ZnCu2SiTe2Se2 [C2, no. 5] / Boltzmann equation in r2SCAN / r2SCAN BTE coherent share of κ_lat at 300 K: 1.43 % / highest-to-lowest directional ratio of lattice thermal conductivity κ_l at 300 K obtained by solving the BTE with r2SCAN force constants: 1.17 / lowest directional κ_L at 300 K (r2SCAN, phonon BTE): 5.19 W m-1 K-1 / mean relative spectral width of the phonon modes at 300 K from Boltzmann transport theory at the r²SCAN level: 1.67 % / isotropic average of the lattice thermal conductivity at 300 K at the r2SCAN level: 5.75 W m-1 K-1
SnIn4Se4 [Pa-3, no. 205] / Boltzmann equation in r2SCAN / r2SCAN BTE coherent share of κ_lat at 300 K: 4.93 % / highest-to-lowest directional ratio of lattice thermal conductivity κ_l at 300 K obtained by solving the BTE with r2SCAN force constants: 1.00 / lowest directional κ_L at 300 K (r2SCAN, phonon BTE): 2.83 W m-1 K-1 / mean relative spectral width of the phonon modes at 300 K from Boltzmann transport theory at the r²SCAN level: 0.86 % / isotropic average of the lattice thermal conductivity at 300 K at the r2SCAN level: 2.83 W m-1 K-1
Cu2SiTe2Se [Cmc2_1, no. 36] / Boltzmann equation in r2SCAN / r2SCAN BTE coherent share of κ_lat at 300 K: 1.93 % / highest-to-lowest directional ratio of lattice thermal conductivity κ_l at 300 K obtained by solving the BTE with r2SCAN force constants: 1.07 / lowest directional κ_L at 300 K (r2SCAN, phonon BTE): 4.79 W m-1 K-1 / mean relative phonon linewidth at 300 K (r2SCAN): 1.5 % / directionally averaged lattice thermal conductivity κ_L at 300 K from the r2SCAN phonon BTE: 4.95 W m-1 K-1
stannite-type GaZn2CuSe4 / Boltzmann equation in r2SCAN / r2SCAN BTE coherent share of κ_lat at 300 K: 1.86 % / highest-to-lowest directional ratio of lattice thermal conductivity κ_l at 300 K obtained by solving the BTE with r2SCAN force constants: 1.09 / lowest directional κ_L at 300 K (r2SCAN, phonon BTE): 9.13 W m-1 K-1 / mean relative spectral width of the phonon modes at 300 K from Boltzmann transport theory at the r²SCAN level: 1.37 % / isotropic average of the lattice thermal conductivity at 300 K at the r2SCAN level: 9.4 W m-1 K-1